ordered Mg0.5Hg0.5SnTe2 in No. 10
functional: hybrid DFT (HSE06)
computed electronic band gap: 0.00 eV

ordered WMo2Al0.5Ga0.5 in No. 1
functional: DFT (r2SCAN)
computed electronic band gap: 0.00 eV

ordered LaNiSn0.5Si0.5As in No. 99, (001) plane strained biaxially by +1%
functional: HISS+SOC
computed electronic band gap: 0.00 eV

TiCr2AlC2 in No. 194, [0001] axis strained uniaxially by +2%
functional: HISS
computed electronic band gap: 0.00 eV

NbWCu2Rh2 in Imm2
functional: r2SCAN+SOC
computed electronic band gap: 0.00 eV

CaLa2MnO6 in No. 148
functional: r2SCAN+rVV10
computed electronic band gap: 3.07 eV

USbBi in P4/nmm, +3.6% biaxial strain in the (001) plane, other dimensions held
functional: HISS
computed electronic band gap: 0.00 eV

SnGe2SSe5 in No. 8, +2.4% biaxial strain parallel to (001), zero out-of-plane strain
functional: HSE06+D3
computed electronic band gap: 1.05 eV

Pt5Si3 in Pbam
functional: hybrid DFT (HSE06)
computed electronic band gap: 0.00 eV

CaSnCl4 in No. 12
functional: DD-RSH-CAM
computed electronic band gap: 4.85 eV

Mo4Al3 in Fmmm
functional: HISS
computed electronic band gap: 0.00 eV

C16H15 in No. 2, P = 1 GPa
functional: HSE06+D3(BJ)
remark: doubtful: the cell isn't fully relaxed
computed electronic band gap: 1.63 eV

NaLa2TlS4 in No. 10
functional: DFT (PBEsol)
computed electronic band gap: 1.53 eV

Be3Zn3S4Te2 in P3m1
functional: WC
computed electronic band gap: 1.29 eV

C3H5NTe2 in No. 2
functional: HSE06+D3(BJ)
computed electronic band gap: 2.67 eV

TiP-type HfAs
functional: DFT (PBEsol)
computed electronic band gap: 0.00 eV

Hf5S4 in No. 87
functional: PBEsol+SOC
computed electronic band gap: 0.00 eV

In4BiAs2Sb in C222, P-4m2 order
functional: DFT (PBEsol)
computed electronic band gap: 0.00 eV

YAuZn4 in F-43m
functional: DFT (r2SCAN)
computed electronic band gap: 0.00 eV

Au5Co in No. 65, AFM, alternating (010) planes
functional: DFT (PBEsol)
computed electronic band gap: 0.00 eV

LaSeBr in No. 62
functional: DFT (PBEsol)
computed electronic band gap: 1.22 eV

ordered Al0.625Ga0.375N in No. 21, [100] axis strained uniaxially by +1.5%
functional: DD-r2SCANH
computed electronic band gap: 4.27 eV

Zr2Nb3CrN6 in No. 156, AFM, alternating (0001) planes
functional: hybrid DFT (HSE06)
computed electronic band gap: 0.00 eV

Mg2Fe3In in No. 166
functional: DFT (r2SCAN)
computed electronic band gap: 0.00 eV

CuPd3Au2Sn8 in No. 6
functional: hybrid DFT (HSE06)
computed electronic band gap: 0.00 eV

RbK2Cu3P2 in R-3m, +2.25% uniaxial strain along [11-20], other dimensions held
functional: PBE0
computed electronic band gap: 2.79 eV

Na2H4InO4F in No. 129
functional: DFT (PBEsol)
computed electronic band gap: 3.17 eV

CaSnTeO6 in No. 149, [1-100] axis strained uniaxially by +2%
functional: DFT (PBEsol)
computed electronic band gap: 2.51 eV

SrBi2S4 in R-3m
functional: HSE06+D3(BJ)
computed electronic band gap: 1.78 eV

ZrCo5 in P6/mmm
functional: hybrid DFT (HSE06)
computed electronic band gap: 0.00 eV

TiNbMo2O6 in R3, on the lattice of TiVMo2O6
functional: DFT (LDA)
computed electronic band gap: 0.00 eV

Al3AsSb2 in No. 8, at the lattice parameters of Ga3AsSb2
functional: hybrid DFT (HSE06)
computed electronic band gap: 0.00 eV